- GaFeRuCr (space group F-43m): SCAN formation energy -0.03 eV per atom
- NbCaNO2 (space group I4/mcm): HSE06 (remark: doubtful: it includes the strain energy of another functional's geometry) formation energy -2.37 eV per atom
- SnPd7 (space group Fm-3m): RPA@PBEsol (remark: doubtful: it includes the strain energy of another functional's geometry) formation energy -0.31 eV per atom
- RbAs4N3O6 (space group P6/mmm): r2SCAN+D3(BJ) formation energy -1.05 eV per atom
- Ga4N2PSb (space group Amm2): PBEsol formation energy -0.04 eV per atom
- NbSn2TiS8 (space group P3m1): rVV10 formation energy -0.86 eV per atom
- SnCd2GeP4 (space group Aem2): PBEsol formation energy -0.06 eV per atom
- Zn5CdO6 (space group P3m1): PBEsol formation energy -1.37 eV per atom
- PbB2S4 (space group I422): RPA@r2SCAN (remark: doubtful: it includes the strain energy of another functional's geometry) formation energy -0.66 eV per atom
- Sn2GeTe3 (space group Immm): MS2 (remark: doubtful: it includes the strain energy of another functional's geometry) formation energy -0.19 eV per atom
- SnZn3CdO6 (space group R3m): rSCAN (remark: doubtful: it includes the strain energy of another functional's geometry) formation energy -1.54 eV per atom
- BiBaSbO6 (space group P312): SevenNet-0 (machine-learned potential) formation energy -1.68 eV per atom
- In4Cu5Pt (space group P3m1): MACE-MPA-0 (machine-learned potential) formation energy 0.19 eV per atom
- Zr3CuN (space group Cmcm): HSE06 formation energy -0.91 eV per atom
- BiCaSbB2O7 (space group R3): r²SCAN formation energy -2.22 eV per atom
- C26H16S2 (space group P2/c): vdW-DF-cx (remark: doubtful: it includes the strain energy of another functional's geometry) formation energy 0.15 eV per atom
- SnCd5S5Te (space group P3m1): r²SCAN formation energy -0.54 eV per atom
- Ta2SrCa3O9 (space group P-3m1): SevenNet-l3i5 (machine-learned potential) formation energy -2.87 eV per atom
- Cu5Nb3Ti2 (space group P4/mmm): rVV10 (remark: doubtful: it includes the strain energy of another functional's geometry) formation energy 0.05 eV per atom
- Ga2Fe2O5 (space group P-3m1): rVV10 formation energy -1.50 eV per atom
- ZrTi4N5 (space group I4/mmm): rev-vdW-DF2 (remark: doubtful: it includes the strain energy of another functional's geometry) formation energy -1.94 eV per atom
- CsKRbP (space group P63mc): LDA formation energy -0.33 eV per atom
- AlYB2O6 (space group R-3): SevenNet-0 (machine-learned potential) formation energy -2.95 eV per atom
- Ga4CoIrSc2 (space group Amm2): PBEsol formation energy -0.65 eV per atom